Simulation summary

Crystal, Symmetry, System, Method, Remark, Result
AlPt₂Sr₂, No. 152, -, r²SCAN, -, net spin moment 0.00 μB/atom
Sc2Pt, Pnma, (010) surface, r²SCAN, -, E_surf 1.47 J/m²
Ga₆CuCa, No. 123, -, r2SCAN+rVV10, -, heat of formation -0.32 eV atom⁻¹
monazite-type YPO₄, -, (011) surface plane, r2SCAN+rVV10, -, EA (semi-local DFT) 1.33 eV; IE (semilocal DFT) 7.74 eV
Al₃O₅H, No. 1, -, HSE, -, calculated direct band gap 7.30 eV
SnIn₂Co, No. 136, -, r²SCAN, -, net spin moment 0.24 μB/atom
ZnRu₂Sc₃N, No. 227, Heᵢ, r²SCAN, -, He–host binding energy for a single guest atom -1.38 eV; V(host + one He atom) − V(host) 2.7 Å³; change in total magnetization of the cell upon insertion of one He atom 1.03 μ_B
Al₄GaNa₈HSi₆BO₂₆F, No. 1, -, r²SCAN, -, crystallographic density D_x 2.53 g cm⁻³; energy above the lowest-energy combination of other phases 25 meV per atom; crystal binding energy relative to isolated atoms 5.55 eV atom⁻¹
In₂Mn₃Cl₈, No. 12, -, HSE, -, calculated direct band gap 3.50 eV
Cu₁₆AgLa₇O₃₂, No. 3, -, r2SCAN+U, -, calculated bandgap energy 0.00 eV
Ge₂SiO₆, No. 72, -, HSE, -, calculated bandgap energy 5.91 eV
Nb₄Au₂N₃, No. 166, -, r²SCAN, -, bulk modulus B 241 GPa
MgPtGa2, Cmcm, -, r²SCAN, -, net spin moment 0.00 μB/atom
BeCuGePN₄, No. 82, (101) surface plane, r²SCAN, may be polar, E_surf 1.87 J/m²
Cr₂NaTe₄, No. 166, -, r2SCAN+rVV10, -, calculated bandgap energy 0.00 eV
In₂TeSe₂, No. 109, -, r2SCAN+rVV10, -, shear modulus G 12 GPa; Young's modulus of elasticity 29 GPa
RhSr₆, No. 62, -, r2SCAN+D3, -, heat of formation -0.13 eV atom⁻¹
Cs5As3O10, C2/c, -, r2SCAN+rVV10, -, crystallographic density D_x 4.39 g cm⁻³; energy above the lowest-energy combination of other phases 11 meV per atom; crystal binding energy relative to isolated atoms 4.14 eV atom⁻¹
MoVZr₄C₂N₂, No. 51, -, r²SCAN, -, crystallographic density D_x 7.13 g cm⁻³; energy above the lowest-energy combination of other phases 42 meV per atom; crystal binding energy relative to isolated atoms 7.00 eV atom⁻¹; Fermi-level density of states 0.29 per eV per atom
Be₄Se₃S, No. 121, -, HSE, -, calculated direct band gap 3.56 eV; calculated band gap including spin-orbit coupling 3.33 eV; crystallographic density D_x 3.88 g cm⁻³; energy above the lowest-energy combination of other phases 9 meV per atom
Ru5Os3PdPt, R-3m, -, HSE06+D3, -, heat of formation -0.01 eV atom⁻¹
SnHg₂SiP₄, No. 82, -, HSE, -, calculated bandgap energy 1.17 eV
TaTiCoO₆, No. 102, "(211) surface plane, no spin", r2SCAN+U, may be polar, E_surf 1.46 J/m²
Al₃NdC₃, No. 194, (0001) surface plane, r²SCAN, -, E_surf 1.74 J/m²
Nb₂CuO₆, No. 60, -, r²SCAN, -, maximum local magnetic moment 0.69 μ_B; magnetic polarization J 0.00 T; energy advantage of parallel spin alignment over the best alternative arrangement -5 meV per magnetic atom
SiAs₂, No. 62, -, r²SCAN, -, bulk modulus B 22 GPa
WRbF₆, No. 148, "(112̄0) surface plane, slab: large", the study of adsorption in HSE06+D4 (starting from r2SCAN's structures), -, HSE06+D4 adsorption energy of hydrogen 0.67 eV
SbAsO₄, No. 11, -, HSE, -, heat of formation -1.28 eV atom⁻¹
OsYB₂, No. 62, -, r²SCAN, -, heat of formation -0.62 eV atom⁻¹
SnLa₂Te, No. 166, (101̄4) surface plane, r²SCAN, -, E_surf 0.54 J/m²
Zn4Ga6O12S, I-43m, -, r²SCAN, -, heat of formation -1.85 eV atom⁻¹
MgCuCs₃SF₄, No. 11, -, r²SCAN, -, bulk modulus B 13 GPa